First-principles data

BEEF-vdW on rev-vdW-DF2 geometries gives an ordered monolayer of the alkyne C14H26 (R-C≡CH → RCC* + ½ H2, R = dodecyl) on pristine (111) facet of Rh (remark: not checked against measurements; a small difference, which magnifies errors) a reaction energy ΔEr per molecule inserted into the monolayer (from 4.02 to 4.60 molecules/nm², negative if downhill) of -2.2 eV and a reaction energy ΔEr per molecule inserted into the monolayer (from 4.60 to 5.36 molecules/nm², negative if downhill) of -2.5 eV.